Simulation summary

We ran r²SCAN+rVV10 on monoclinic YSb3Se6 (P2_1/m, no. 11) and found that its ρ is 5.56 g/cm3, its decomposition energy ΔEd (compound minus competing phases) is 12 meV per atom and its cohesion energy is 3.65 eV per atom.
We ran r²SCAN on YRhIn5 (P4/mmm) and found that its ρ is 7.97 g/cm3, its decomposition energy ΔEd (compound minus competing phases) is -23 meV per atom, its cohesion energy is 3.62 eV per atom and its density of states at the Fermi level is 0.30 per eV per atom.
When orthorhombic Sr3LaCo2O8 (Amm2, no. 38) is calculated with r²SCAN+U, the ρ is 5.92 g/cm3 and the decomposition energy ΔEd (compound minus competing phases) is -9 meV per atom.
We ran B3LYP on monoclinic Ba7NiTa16O48 (Cm, no. 8) and found that its ρ is 6.80 g/cm3 and its decomposition energy ΔEd (compound minus competing phases) is 30 meV per atom.
When tetragonal Ga2SnS (I-42d, no. 122) is calculated with r²SCAN, the ρ is 4.82 g/cm3, the decomposition energy ΔEd (compound minus competing phases) is 113 meV per atom and the cohesion energy is 3.25 eV per atom.
When NaScHfO4 (Pmc21) is calculated with r²SCAN+rVV10, the ρ is 6.19 g/cm3, the decomposition energy ΔEd (compound minus competing phases) is 14 meV per atom and the cohesion energy is 6.81 eV per atom.
We ran PBE0 on K8Li8Pb7RhF48 (C2) and found that its ρ is 3.94 g/cm3 and its decomposition energy ΔEd (compound minus competing phases) is 1 meV per atom.
When monoclinic Cd15PdO8Te8 (C2, no. 5) is calculated with r²SCAN, the ρ is 6.50 g/cm3, the decomposition energy ΔEd (compound minus competing phases) is 176 meV per atom and the cohesion energy is 2.63 eV per atom.
When orthorhombic La3Mg4In4 (Immm, no. 71) is calculated with r²SCAN, the ρ is 5.36 g/cm3, the decomposition energy ΔEd (compound minus competing phases) is -18 meV per atom, the cohesion energy is 3.09 eV per atom and the density of states at the Fermi level is 0.32 per eV per atom.
When Ga2SbP (R3m) is calculated with r²SCAN+rVV10, the ρ is 5.03 g/cm3, the decomposition energy ΔEd (compound minus competing phases) is 90 meV per atom and the cohesion energy is 3.37 eV per atom.
When monoclinic Ge2Te3 (C2/m, no. 12) is calculated with r²SCAN, the ρ is 4.59 g/cm3, the decomposition energy ΔEd (compound minus competing phases) is 20 meV per atom and the cohesion energy is 2.95 eV per atom.
When monoclinic Sr7Cu8SnO16 (Cm, no. 8) is calculated with r²SCAN+U, the ρ is 5.90 g/cm3 and the density of states at the Fermi level is 0.078 per eV per atom.
We ran r²SCAN on tetragonal ThCr2Ge2C (P4/mmm, no. 123) and found that its ρ is 8.86 g/cm3, its decomposition energy ΔEd (compound minus competing phases) is 60 meV per atom, its cohesion energy is 5.09 eV per atom and its density of states at the Fermi level is 0.51 per eV per atom.
When hexagonal AlHf3N2 (P6_3/mmc, no. 194) is calculated with r²SCAN, the ρ is 11.47 g/cm3, the cohesion energy is 6.79 eV per atom and the density of states at the Fermi level is 0.283 per eV per atom.
When pyrochlore calcium pyroantimonate is calculated with r²SCAN, the ρ is 5.23 g/cm3, the decomposition energy ΔEd (compound minus competing phases) is 27 meV per atom and the cohesion energy is 4.98 eV per atom.
We ran r²SCAN on rock-salt neodymium monoantimonide and found that its ρ is 6.74 g/cm3 and its density of states at the Fermi level is 0.112 per eV per atom.
We ran r²SCAN on orthorhombic Fe4Ni5Zn (Pmmm, no. 47) and found that its ρ is 8.57 g/cm3, its decomposition energy ΔEd (compound minus competing phases) is 20 meV per atom, its cohesion energy is 4.45 eV per atom and its density of states at the Fermi level is 0.51 per eV per atom.
When monoclinic La2HgO4 (C2/m, no. 12) is calculated with r²SCAN, the ρ is 7.27 g/cm3, the decomposition energy ΔEd (compound minus competing phases) is -76 meV per atom and the cohesion energy is 5.63 eV per atom.
We ran r²SCAN+U on triclinic Li12MgFe3(HPO4)4(PO4)4 (P-1, no. 2) and found that its ρ is 3.04 g/cm3 and its decomposition energy ΔEd (compound minus competing phases) is 29 meV per atom.
We ran r²SCAN on cubic niobium(II) sulfide (Fm-3m, no. 225) and found that its ρ is 6.27 g/cm3, its cohesion energy is 5.32 eV per atom and its density of states at the Fermi level is 0.742 per eV per atom.
When Tb4P3S (I4/mmm) is calculated with r²SCAN+rVV10, the ρ is 7.05 g/cm3, the decomposition energy ΔEd (compound minus competing phases) is -1 meV per atom and the density of states at the Fermi level is 0.19 per eV per atom.
We ran r²SCAN+rVV10 on Ag16In15RuTe24Se8 (P1) and found that its ρ is 5.96 g/cm3, its decomposition energy ΔEd (compound minus competing phases) is 45 meV per atom and its cohesion energy is 3.12 eV per atom.
We ran r²SCAN+rVV10 on orthorhombic Sc2Se2S (Fddd, no. 70) (spin-paired calculation) and found that its ρ is 4.07 g/cm3 and its cohesion energy is 5.43 eV per atom.
We ran r²SCAN+rVV10 on hexagonal LaVGe3 (P6_3/mmc, no. 194) and found that its ρ is 6.95 g/cm3, its decomposition energy ΔEd (compound minus competing phases) is -51 meV per atom, its cohesion energy is 4.93 eV per atom and its density of states at the Fermi level is 0.13 per eV per atom.
When tetragonal PbLa2Te4 (I-42d, no. 122) is calculated with r²SCAN, the ρ is 7.07 g/cm3, the decomposition energy ΔEd (compound minus competing phases) is 41 meV per atom and the cohesion energy is 4.27 eV per atom.
We ran r²SCAN on rhombohedral Sr3MgIrO6 (R-3c, no. 167) and found that its ρ is 6.41 g/cm3, its decomposition energy ΔEd (compound minus competing phases) is -6 meV per atom and its cohesion energy is 5.34 eV per atom.
We ran r²SCAN on orthorhombic Pd2Sn (Pnma, no. 62) (spin-paired calculation) and found that its ρ is 10.73 g/cm3, its cohesion energy is 4.33 eV per atom and its density of states at the Fermi level is 0.272 per eV per atom. Experimentally, Pd2Sn (paolovite, Pnma) has a density of 11.08 g/cm³ (calculated from cell, X-ray).
When cubic Mg15MnS16 (Im-3m, no. 229) is calculated with r²SCANh, the ρ is 2.75 g/cm3 and the decomposition energy ΔEd (compound minus competing phases) is 1 meV per atom.
We ran r²SCAN on hexagonal AcMg6Au4 (P-6m2, no. 187) and found that its ρ is 8.24 g/cm3, its decomposition energy ΔEd (compound minus competing phases) is 3 meV per atom, its cohesion energy is 3.11 eV per atom and its density of states at the Fermi level is 0.47 per eV per atom.
We ran r²SCAN on triclinic Zr20Si16C (P1, no. 1) (spin-paired calculation) and found that its ρ is 5.64 g/cm3, its cohesion energy is 6.22 eV per atom and its density of states at the Fermi level is 0.378 per eV per atom.
When rhombohedral RbMn4Se8 (R-3m, no. 166) is calculated with r²SCAN, the ρ is 4.05 g/cm3, the decomposition energy ΔEd (compound minus competing phases) is -1 meV per atom, the cohesion energy is 3.42 eV per atom and the density of states at the Fermi level is 0.41 per eV per atom.
We ran r²SCAN on triclinic Hf15VO32 (P1, no. 1) and found that its ρ is 10.11 g/cm3, its decomposition energy ΔEd (compound minus competing phases) is 37 meV per atom and its cohesion energy is 7.67 eV per atom.